[DFT-r2SCAN] Ba2PdGe6 (P-3m1, No. 164) (remark: metallic, and in good metals electrons carry most of the heat): bulk over shear modulus = 1.69, longitudinal sound speed = 3.31 km/s, transverse sound speed = 1.90 km/s, mean sound speed = 2.11 km/s, Debye temperature = 217 K, minimum lattice thermal conductivity = 0.47 W/(m K)
[DFT-r2SCAN] Sr2AuZn4Al3 (P-4m2) (remark: metallic, and in good metals electrons carry most of the heat): bulk over shear modulus = 2.61, longitudinal sound speed = 4.01 km/s, transverse sound speed = 2.02 km/s, mean sound speed = 2.26 km/s, Debye temperature = 245 K, minimum lattice thermal conductivity = 0.59 W/(m K)
[r2SCAN+U] TiNbO4 (P2_1/c, No. 14): bulk over shear modulus = 2.18, longitudinal sound speed = 8.31 km/s, transverse sound speed = 4.44 km/s, mean sound speed = 4.96 km/s, Debye temperature = 656 K, minimum lattice thermal conductivity = 1.9 W/(m K)
[DFT-r2SCAN] Sc2Mg3Ni2 (Cmmm, No. 65) (remark: metallic, and in good metals electrons carry most of the heat): bulk over shear modulus = 2.13, longitudinal sound speed = 5.27 km/s, transverse sound speed = 2.83 km/s, mean sound speed = 3.16 km/s, Debye temperature = 352 K, minimum lattice thermal conductivity = 0.85 W/(m K)